- reaction Ru(C6H6)(chd)* + O* → Ru(C6H6)* + cyclo[CH(O)CH2CH2CHCHCH]* on Ru(10-15), chd: 1,3-cyclohexadiene: rev-vdW-DF2 (remark: this method missed its lab check; only an estimate, as no saddle converged) activation barrier from the separately adsorbed reactants 2.01 eV